[r2SCAN + SOC] Mn(H₂PO₄)₂·2H₂O (P2₁/c): magnetic anisotropy constant = 0.015 MJ/m³, magnetic anisotropy energy = 0.018 meV per magnetic atom
[r2SCAN] La₆ON₅ (C2/m): states at the Fermi level = 0.17 per eV per atom